With SevenNet-l3i5 (machine-learned potential), we obtain for Sc2InAlN4 (space group Cmmm) a shear modulus (Hill average) of 117.4 GPa, a Young's modulus (Hill average) of 294.3 GPa, a Poisson's ratio (Hill average) of 0.254, a longitudinal speed of sound in a polycrystal of 8.146 km/s, a transverse speed of sound in a polycrystal of 4.681 km/s and an elastic Debye temperature of 692.9 K.
Calculations on cubic CdS (space group F-43m) (under uniaxial strain of -3% in the [001] direction) with Stillinger-Weber (force field) yield an energy relative to the unstrained cell of 6.260 meV/atom and a uniaxial stress, positive in tension of -2.661 GPa.
Calculations on V2RhCoGe2 (space group Pmn21) with GGA-PBEsol yield a lattice constant a of 3.716 Å, a lattice constant b of 6.032 Å, a lattice constant c of 7.098 Å, a density of 8.537 g/cm³ and a mean distance to the nearest neighbour of 2.404 Å.
Calculations on CaSnSe2 (space group R-3m) with MACE-MPA-0 (machine-learned potential) yield a shear modulus (Hill average) of 25.27 GPa, a Young's modulus (Hill average) of 64.65 GPa, an elastic constant C11 of 80.12 GPa, an elastic constant C12 of 27.10 GPa, an elastic constant C13 of 37.15 GPa and an elastic constant C33 of 76.59 GPa.